First-principles data

When Ta5W2CN6 in P3m1, No. 156 is calculated with r2SCAN+SOC, the density of states within about 0.4 eV of the Fermi level is 0.287 states/eV per atom.
When the Zn_La^{0} defect in La2Zn4GaAl3 in P-4m2, No. 115 (supercell of 30 atoms) is calculated with GGA-PBEsol, the density of states within about 0.4 eV of the Fermi level is 0.337 states/eV per atom.
When the W_Al defect in 211 MAX phase Ti2AlC (1 in every 8 substituted) is calculated with HSE, the density of states within about 0.4 eV of the Fermi level is 0.412 states/eV per atom.
We ran OFR2 on Y8CP3S4 in R-3m, No. 166 and found that its density of states within about 0.4 eV of the Fermi level is 0.276 states/eV per atom.
When the Mo_Ti defect in TiCu2Al4 in R3m, No. 160 (1 in every 4 substituted) is calculated with HSE, the density of states within about 0.4 eV of the Fermi level is 0.345 states/eV per atom.
When Au3In3Sn in R-3, No. 148 is calculated with r²SCAN, the density of states within about 0.4 eV of the Fermi level is 0.378 states/eV per atom.
When A15 V3Al is calculated with BLYP, the density of states within about 0.4 eV of the Fermi level is 1.524 states/eV per atom.
When the v_C^{0} defect (site 3 of 3) in Hf5TiC6 in P-3m1, No. 164 (supercell of 36 atoms) is calculated with GGA-PBEsol, the density of states within about 0.4 eV of the Fermi level is 0.150 states/eV per atom.
When ScTiNi4Ga2 in Amm2, No. 38 is calculated with GGA-PBEsol, the density of states within about 0.4 eV of the Fermi level is 0.690 states/eV per atom.
When Zr2S in P-3m1, No. 164 is calculated with HSE, the density of states within about 0.4 eV of the Fermi level is 0.315 states/eV per atom.
We ran GGA-PBEsol on V6BC3 in C2/m and found that its density of states within about 0.4 eV of the Fermi level is 0.488 states/eV per atom, its shear modulus (Hill average) is 153.3 GPa, its Young's modulus (Hill average) is 387.7 GPa, its highest zone-centre vibration of the computed cell is 805.5 cm⁻¹, its energy of mixing from V3C2 and V3B2 in the Cmcm structure is 49.71 meV/atom and its Poisson's ratio (Hill average) is 0.265.
We ran HSE on the v_Ti^{0} defect in HfTiAl4 in F-43m, No. 216 (supercell of 48 atoms) and found that its density of states within about 0.4 eV of the Fermi level is 0.278 states/eV per atom.